First-principles data

An O atom (bonded to 4 In; 3.84 Å from the defect) at interstitial H (charge -1; as H on metal; nearest metals Zn at 1.6 Å, Zn at 1.7 Å, Ga at 3.1 Å, In at 3.3 Å and In at 3.3 Å) in amorphous In-Ga-Zn oxide (In:Ga:Zn = 3:1:2) was studied in r2SCAN meta-GGA (remark: such values missed their lab check; a learned potential made the glass; usually not the lowest form at this charge; the sign means little, as η is near 1), where its ¹⁷O quadrupolar coupling constant C_Q equals 2.03 MHz and its electric field gradient asymmetry parameter equals 0.93.

Within LAK on r²SCAN geometries, an O atom (bonded to 2 Ga and 2 Zn; 3.52 Å from the defect) at interstitial H (charge +1; as a hydroxyl; nearest metals Ga at 2.3 Å, In at 2.4 Å, Ga at 2.5 Å, Ga at 2.8 Å and In at 3.0 Å) in amorphous In-Ga-Zn oxide (In:Ga:Zn = 2:1:1) (remark: such values missed their lab check; a learned potential made the glass; the sign means little, as η is near 1) is found to have a ¹⁷O quadrupolar coupling constant C_Q of -2.83 MHz.

An O atom (bonded to 2 In and 2 Zn; 3.83 Å from the defect) at interstitial H (charge -1; as a hydroxyl; nearest metals Zn at 2.4 Å, Zn at 2.4 Å, In at 2.5 Å, Ga at 2.6 Å and In at 2.6 Å) in a-InGaZnO<sub>4</sub> (cooling rate 270 K/ps) was studied in HSE06 on r²SCAN geometries (remark: such values missed their lab check; a learned potential made the glass; metals trap two of the electrons, and in HSE06 such forms are almost never as stable as charge +1), where its ¹⁷O quadrupolar coupling constant C_Q equals 2.98 MHz.

Within LAK on r²SCAN geometries, an O atom (bonded to 3 In; 3.49 Å from the defect) at an O vacancy holding two H (charge +2; as one H on metal and a hydroxyl; the missing O was bonded to 3 In; nearest metals In at 2.0 Å, In at 2.3 Å, In at 2.6 Å, In at 2.9 Å and In at 3.3 Å) in amorphous indium gallium zinc oxide with an atomic ratio of In:Ga:Zn = 5:1:6 (remark: such values missed their lab check; a learned potential made the glass) is found to have a ¹⁷O quadrupolar coupling constant C_Q of 3.34 MHz.

Within HSE06 on r²SCAN geometries, an O atom (bonded to 1 In, 2 Ga and 1 Zn; 3.42 Å from the defect) at an O vacancy (charge 0; the missing O was bonded to 2 In and 1 Ga; nearest metals Ga at 1.6 Å, In at 1.8 Å, In at 1.9 Å, In at 3.1 Å and Ga at 3.3 Å) in amorphous indium gallium zinc oxide with an atomic ratio of In:Ga:Zn = 4:2:3 (remark: such values missed their lab check; a learned potential made the glass) is found to have a ¹⁷O quadrupolar coupling constant C_Q of 2.17 MHz.

Within HSE06 on r²SCAN geometries, an O atom (bonded to 2 In and 1 Ga at 1.83 to 2.24 Å) in amorphous In-Ga-Zn oxide (In:Ga:Zn = 2:3:1) (defect-free, quenched sample 1) (remark: such values missed their lab check; a learned potential made the glass) is found to have a ¹⁷O quadrupolar coupling constant C_Q of 4.67 MHz.

Within r2SCAN meta-GGA, an O atom (bonded to 3 In and 1 Ga; 3.33 Å from the defect) at interstitial H (charge -1; as a hydroxyl; nearest metals Ga at 2.7 Å, Zn at 2.7 Å, In at 2.9 Å, In at 2.9 Å and In at 3.1 Å) in amorphous indium gallium zinc oxide with an atomic ratio of In:Ga:Zn = 2:2:1 (remark: such values missed their lab check; a learned potential made the glass; metals trap two of the electrons, and in HSE06 such forms are almost never as stable as charge +1) is found to have a ¹⁷O quadrupolar coupling constant C_Q of 3.80 MHz and an electric field gradient asymmetry parameter of 0.75.

An O atom (bonded to 1 In and 2 Ga; 3.14 Å from the defect) at interstitial H (charge -1; as H on metal; nearest metals In at 1.9 Å, In at 1.9 Å, Ga at 2.7 Å, Zn at 3.0 Å and Zn at 3.0 Å) in amorphous indium gallium zinc oxide with an atomic ratio of In:Ga:Zn = 3:1:1 was studied in LAK on r²SCAN geometries (remark: such values missed their lab check; a learned potential made the glass; usually not the lowest form at this charge; includes a lasting rearrangement of the glass), where its ¹⁷O quadrupolar coupling constant C_Q equals 3.38 MHz.

Within r2SCAN meta-GGA, an O atom (bonded to 3 Ga at 1.84 to 1.95 Å) in amorphous Ga-Zn-O with Ga:Zn = 5:1 (quenched structure 2, no defects) (remark: such values missed their lab check; a learned potential made the glass) is found to have a ¹⁷O quadrupolar coupling constant C_Q of 4.29 MHz and an electric field gradient asymmetry parameter of 0.78.

Within r2SCAN meta-GGA, an O atom (bonded to 4 In at 2.11 to 2.38 Å) in amorphous In-Ga-Zn oxide (In:Ga:Zn = 5:1:3) (defect-free, quenched sample 2) (remark: such values missed their lab check; a learned potential made the glass) is found to have a ¹⁷O quadrupolar coupling constant C_Q of 3.05 MHz and an electric field gradient asymmetry parameter of 0.45.

Within LAK on r²SCAN geometries, an O atom (bonded to 2 In, 1 Ga and 1 Zn at 1.87 to 2.48 Å) in amorphous indium gallium zinc oxide with an atomic ratio of In:Ga:Zn = 1:2:1 (quenched structure 1, no defects) (remark: such values missed their lab check; a learned potential made the glass) is found to have a ¹⁷O quadrupolar coupling constant C_Q of 3.12 MHz.

Within r²SCAN with semicore states, an O atom (bonded to 1 In, 1 Ga and 1 Zn at 1.86 to 2.15 Å) in amorphous indium gallium zinc oxide with an atomic ratio of In:Ga:Zn = 1:3:6 (quenched structure 1, no defects) (remark: such values missed their lab check; a learned potential made the glass) is found to have a ¹⁷O quadrupolar coupling constant C_Q of 4.05 MHz.

An O atom (bonded to 3 In at 2.04 to 2.11 Å) in amorphous indium gallium zinc oxide with an atomic ratio of In:Ga:Zn = 2:1:2 (quenched structure 4, no defects) was studied in HSE06 on r²SCAN geometries (remark: such values missed their lab check; a learned potential made the glass), where its ¹⁷O quadrupolar coupling constant C_Q equals 3.91 MHz.

Within r²SCAN with semicore states, an O atom (bonded to 3 In and 1 Ga at 2.04 to 2.30 Å) in amorphous indium gallium zinc oxide with an atomic ratio of In:Ga:Zn = 10:1:1 (quenched structure 3, no defects) (remark: such values missed their lab check; a learned potential made the glass) is found to have a ¹⁷O quadrupolar coupling constant C_Q of 0.57 MHz.

Within r²SCAN with semicore states, an O atom (bonded to 4 In at 2.10 to 2.21 Å) in amorphous In-Ga-O with In:Ga = 3:1 (quenched structure 2, no defects) (remark: such values missed their lab check; a learned potential made the glass) is found to have a ¹⁷O quadrupolar coupling constant C_Q of 1.47 MHz.

Within r2SCAN meta-GGA, an O atom (bonded to 2 Ga and 1 Zn; 3.14 Å from the defect) at an O vacancy holding two H (charge 0; as two H on metals; the missing O was bonded to 2 In and 1 Ga; nearest metals In at 1.8 Å, Ga at 1.8 Å, In at 2.3 Å, Ga at 3.1 Å and Ga at 3.2 Å) in amorphous indium gallium zinc oxide with an atomic ratio of In:Ga:Zn = 1:3:2 (remark: such values missed their lab check; a learned potential made the glass) is found to have a ¹⁷O quadrupolar coupling constant C_Q of 4.79 MHz and an electric field gradient asymmetry parameter of 0.41.

Within HSE06 on r²SCAN geometries, an O atom (bonded to 1 In, 1 Ga and 2 Zn; 3.72 Å from the defect) at interstitial H (charge +1; as a hydroxyl; nearest metals Ga at 2.4 Å, Zn at 2.5 Å, Ga at 3.2 Å, In at 3.3 Å and In at 3.6 Å) in amorphous indium gallium zinc oxide with an atomic ratio of In:Ga:Zn = 1:1:2 (remark: such values missed their lab check; a learned potential made the glass) is found to have a ¹⁷O quadrupolar coupling constant C_Q of -3.10 MHz.

Within HSE06 on r²SCAN geometries, an O atom (bonded to 3 Ga at 1.82 to 1.89 Å) in amorphous In-Ga oxide (In:Ga = 1:5) (defect-free, quenched sample 2) (remark: such values missed their lab check; a learned potential made the glass) is found to have a ¹⁷O quadrupolar coupling constant C_Q of 5.91 MHz.